Simulation summary

Formula, Symmetry, System, experimental value, Method, Remark, Result
tetragonal Pt2FeV, P4/mmm, -, -, r2SCAN+rVV10, doubtful, density of states within about 0.2 eV of the Fermi level 0.456 states/eV per atom; mean Fermi velocity 3.791 10⁵ m/s; spin polarisation near the Fermi level -62.43 %; largest spin moment on one atom 3.092 μB
CsRbSrTe2O8, R3m, -, -, HSE06, -, computed band gap 4.64 eV
rhombohedral W3N2, R-3m, -, -, r2SCAN, -, "resistivity times mean free path, ρλ (along c) 31.02 10⁻¹⁶ Ω m²"
SrLaNb2O6, I-42m, -, -, r2SCAN-L, -, density of states within about 0.2 eV of the Fermi level 0.390 states/eV per atom
orthorhombic SnCa2S3, Immm, -, -, HSE06, doubtful: the cell's symmetry or starting geometry may have kept it from a lower structure, electron effective mass 0.21 m_e
orthorhombic Na3Br2Cl, Cmcm, -, -, SevenNet-l3i5 (machine-learned potential), -, lowest optical phonon at the zone centre (negative if imaginary) 63.08 cm⁻¹
hexagonal germanium monoselenide, -, -, GeSe (Pnma): formation enthalpy -0.26066 eV/atom (298.15 K), HSE06, doubtful: it includes the strain energy of another functional's geometry, formation energy -0.23 eV/atom
cubic BiLaBa2O6, Fm-3m, -, -, MACE-MPA-0 (machine-learned potential), -, formation energy -2.51 eV/atom
tetragonal diindium pentatelluride, I4/m, -, -, r2SCAN, -, elastic Debye temperature 155.9 K
orthorhombic AlInZr2, Cmmm, -, -, WC, -, density of states within about 0.2 eV of the Fermi level 0.719 states/eV per atom; mean Fermi velocity 4.074 10⁵ m/s
NiAs-type scandium monotelluride, -, -, -, PBEsol, -, density of states within about 0.2 eV of the Fermi level 0.800 states/eV per atom; mean Fermi velocity 3.101 10⁵ m/s; shear modulus (Hill average) 35.72 GPa; Young's modulus (Hill average) 91.62 GPa; elastic constant C11 97.55 GPa; elastic constant C12 39.06 GPa
monoclinic Ga2AlAg3O6, C2/m, +1% [001] uniaxial strain, -, r2SCAN, -, "energy relative to the unstrained cell 0.581 meV/atom; uniaxial stress, positive in tension 1.639 GPa"
hexagonal Ta4GeC2P, P-6m2, -, -, PBEsol, -, resistivity at 300 K 20.9 μΩ cm
Sr2CrNbO6, C2/m, at 4 GPa, -, r2SCAN, not the ground state, volume 12.0 Å³/atom
hexagonal CdCaSi, P6_3/mmc, -, -, LDA, -, computed band gap 0.00 eV
tetragonal Ga2SbBi, I-42d, -, -, r2SCAN+rVV10, -, volume 29.9 Å³/atom